First-principles data

| formula | theory | interface energy [J/m²] |
|---|---|---|
| NbRh3–InP(110) interface | DFT-r2SCAN | 0.43 |
| Mo3Ga–3C-SiC(100) interface | DFT-r2SCAN | 2.47 |
| Cu–4H-SiC(000-1) interface | DFT-r2SCAN | 1.82 |
| Ti2Pd3–ZnTe(001) interface | DFT-r2SCAN | 0.66 |
| C49-TiSi2–H-terminated diamond(111) interface | DFT-r2SCAN | 0.58 |
| NbAu2–diamond(110) interface | DFT-r2SCAN | 3.85 |
| WP2 on 4H-SiC(000-1) | DFT-r2SCAN | 1.53 |
| VPt3–ZnO(000-1) interface | DFT-r2SCAN | 1.19 |
| Ca5Si3 on Si(001), with segregated Te | DFT-r2SCAN | -0.16 |
| PtSi on Si(001), with segregated Ti | DFT-r2SCAN | 0.48 |
| ScNi2–Si(100) interface | DFT-r2SCAN | 0.09 |
| Cr on β-Ga2O3(-201) | DFT-r2SCAN | 1.61 |
| RhTe2–Si(111) interface | DFT-r2SCAN | 0.19 |
| YPt2–F-terminated diamond(111) interface | DFT-r2SCAN | -4.39 |
| CaSi on ZnSe(110) | DFT-r2SCAN | -1.74 |
| C49-TiSi2–Si(111) interface, with segregated Mg | DFT-r2SCAN | 1.29 |
| Pd–AlGaAs2(001) interface | DFT-r2SCAN | -1.16 |
| ZrPt3–AlP(001) interface | DFT-r2SCAN | 0.64 |
| PtGe2–Ge(100) interface | DFT-r2SCAN | 0.91 |
| AuCu3–4H-SiC(000-1) interface | DFT-r2SCAN | 1.66 |
| RhSi–Si(110) interface, with segregated Ir | DFT-r2SCAN | 0.78 |
| YNi–SiGe(100) interface | DFT-r2SCAN | -0.57 |
| YSi–AlN(000-1) interface | DFT-r2SCAN | 1.96 |
| VN–F-terminated diamond(111) interface | DFT-r2SCAN | -4.37 |